rev-vdW-DF2//r²SCAN+rVV10 gives the reaction RuO4 → RuO3* + O* at a full inhibitor layer of butanethiol (bound by BuSH → C4H9S* + ½ H2; 6.1 per nm²) on bare Cu(111) (1.48 nm² cell) (remark: not checked against measurements; from a constrained structure, not a true saddle; includes a rearrangement of the surface; the inhibitors move aside, over an unknown barrier; the top may be a constrained point on the way into the layer) a transition-state energy relative to the separated reactants of 0.77 eV and a change in transition-state energy due to the inhibitor (inhibited − uninhibited, most favorable site on each) of 2.56 eV. r²SCAN+rVV10 predicts that the reaction RuCp2 → C10H9Ru* + H* (by C-H scission, with the H going to the surface's N; RuCp2 = bis(cyclopentadienyl)ruthenium) at a full inhibitor layer of 3-hexyne (bound by hexyne → C6H9* + ½ H2; 2.8 per nm²) on bare TiN(100) (1.78 nm² cell) (remark: not checked against measurements; a spectator ligand has slipped on or left its metal; an unconfirmed saddle) has a transition-state energy relative to the separated reactants of 2.64 eV and a change in transition-state energy due to the inhibitor (inhibited − uninhibited, most favorable site on each) of 2.41 eV. rev-vdW-DF2//r²SCAN+rVV10 gives the reaction Hf(OtBu)4 → Hf(OtBu)3* + OtBu* (Hf(OtBu)4 = tetrakis(tert-butoxo)hafnium) at a full inhibitor layer of ethanol (bound by EtOH → C2H5O* + ½ H2; 6.7 per nm²) on clean W(110) (1.48 nm² cell) (remark: not checked against measurements; from a constrained structure, not a true saddle) a transition-state energy relative to the separated reactants of 6.67 eV, an E_a from the adsorbed state of 7.37 eV and a change in transition-state energy due to the inhibitor (inhibited − uninhibited, most favorable site on each) of 8.91 eV. r²SCAN+rVV10 gives the reaction WF6 → WF5* + F* on amorphous Al₂O₃ with 7.2 OH per 100 Å² of surface (1.11 nm² cell) (remark: this method missed its lab check on barriers; a higher saddle may lie on the way; one patch of a glass that a learned potential made; other bonds change too; the saddle may be that of another motion; the slab has a lower form) a transition-state energy relative to the separated reactants of -1.46 eV. optB88-vdW//r²SCAN+rVV10 predicts that the reaction Si3H8 → Si2H5* + SiH3* on bare Si(100) slab with buckled Si–Si dimers in p(2×2) periodicity (1.18 nm² cell) (remark: r2SCAN+rVV10 missed its lab check on barriers; a higher saddle may lie on the way; a lower path may exist) has a transition-state energy relative to the separated reactants of -0.75 eV and a largest step barrier relative to a minimum on the path of 1.63 eV. rev-vdW-DF2//r²SCAN+rVV10 gives the reaction O-H* + MoCl5 → O-MoCl4* + HCl at a full inhibitor layer of (dimethylamino)trimethylsilane (bound by SiMe3(NMe2) + H* → SiC3H9* + C2H7N; 2.5 per nm²), less one molecule per cell, on amorphous HfO₂ with 6.7 OH per 100 Å² of surface (1.19 nm² cell) (remark: not checked against measurements; from a constrained structure, not a true saddle; one patch of a glass that a learned potential made; the true top may be higher) a transition-state energy relative to the separated reactants of -0.02 eV, an E_a from the adsorbed state of 1.80 eV and a change in transition-state energy due to the inhibitor (inhibited − uninhibited, most favorable site on each) of 1.61 eV. r²SCAN on r²SCAN+rVV10 geometries gives the reaction Si-C + H2O → Si-OH + H-C of one molecule with one Si-C bond in amorphous SiCN:H with a hydrogen content of 21 at.% (simulation cell Si₄₆N₃₂C₂₆H₂₈) (at one 1.92 Å bond picked as typical, with the attacked Si bonded to 1 H, 1 N and 2 C, and the leaving C to 4 Si at angles of 97°, 111° and 119° to the bond) (remark: barely checked against measurements; the glass is a bond-switching model; this glass's gap and easiest reactions may be those of defects; probably about 0.2 eV too low, to judge by coupled cluster on molecules) a reaction barrier measured from the free molecule and the empty glass of 1.31 eV and a ΔE‡ relative to the molecule's lowest minimum beside the bond of 1.62 eV. optB88-vdW//r²SCAN+rVV10 predicts that the reaction O-H* + Ru(PhEt)(Et-chd) → O-Ru(PhEt)(Et-chd·H)* (Ru(PhEt)(Et-chd) = (1-ethyl-1,4-cyclohexadiene)(ethylbenzene)ruthenium) at a full inhibitor layer of trimethoxy(propyl)silane (bound by Si(nPr)(OMe)3 + H* → SiC5H13O2* + CH4O; 2.8 per nm²), less one molecule per cell, on amorphous SiO₂ with 4.1 OH per 100 Å² of surface (1.45 nm² cell) (remark: not checked against measurements; from a constrained structure, not a true saddle; one patch of a glass that a learned potential made; the slab has a lower form) has a transition-state energy relative to the separated reactants of 0.88 eV, an E_a from the adsorbed state of 2.22 eV and a change in transition-state energy due to the inhibitor (inhibited − uninhibited, most favorable site on each) of 2.05 eV. PBE0-D3(BJ) on r²SCAN+rVV10 geometries predicts that the reaction Si-C + HF → Si-F + H-C of one molecule with one Si-C bond in amorphous SiCN:H with a hydrogen content of 39 at.% (simulation cell Si₃₆N₂₂C₂₈H₅₄) (mean over 3 typical bonds) (remark: barely checked against measurements; the glass is a bond-switching model; probably about 0.2 eV too low, to judge by coupled cluster on molecules) has a reaction barrier measured from the free molecule and the empty glass of 1.85 eV and a ΔE‡ relative to the molecule's lowest minimum beside the bond of 2.26 eV. rev-vdW-DF2//r²SCAN+rVV10 predicts that the reaction MoO2Cl2 → MoO2Cl* + Cl* at a full inhibitor layer of acetylacetone (enol) (bound by Hacac → C5H7O2* + ½ H2; 2.7 per nm²) on clean Co(0001) (1.47 nm² cell) (remark: not checked against measurements; the top may be a constrained point on the way into the layer) has a transition-state energy relative to the separated reactants of 0.04 eV. rev-vdW-DF2//r²SCAN+rVV10 gives the reaction [C6H5N]H* + Hf(NMe2)4 → [C6H5N]Hf(NMe2)3* + HNMe2 (Hf(NMe2)4 = tetrakis(dimethylamido)hafnium) at a full inhibitor layer of aniline (bound by aniline + OH* → C6H6N* + H2O; 2.7 per nm²), less one molecule per cell, on amorphous MoO₃ with 4.1 × 10¹⁴ OH/cm² (model of Mo native oxide) (1.46 nm² cell) (remark: not checked against measurements; a higher saddle may lie on the way; a structure isn't fully relaxed; from a constrained structure, not a true saddle; its electronic state is in doubt; one patch of a glass that a learned potential made) a transition-state energy relative to the separated reactants of -0.35 eV and an E_a from the adsorbed state of 1.13 eV. rev-vdW-DF2//r²SCAN+rVV10 gives the reaction O-H* + MoCl5 → O-MoCl4* + HCl on Cu₂O(100) slab with 5.6 bridge-bonded OH per nm² (native Cu oxide model) (1.43 nm² cell) (remark: r2SCAN+rVV10 missed its lab check on barriers; a lower path may exist) a transition-state energy relative to the separated reactants of -1.49 eV.